| crystal | case | functional | remark | mean O 1s ΔBE (initial state, same atoms, defective minus defect-free) [eV] |
|---|---|---|---|---|
| amorphous InGaZnO4 of low density (5.24 g/cm³) | 9 O atoms (those within 4 Å of the defect) at interstitial H (charge -1; as H on metal; nearest metals Zn at 1.6 Å, Zn at 1.8 Å, Zn at 3.3 Å, Ga at 3.4 Å and Ga at 3.7 Å) | DFT-r2SCAN | not checked against measurements; a learned potential made the glass; usually not the lowest form at this charge; without the cell's charged background, about 0.2 eV higher per unit of positive charge | -0.01 |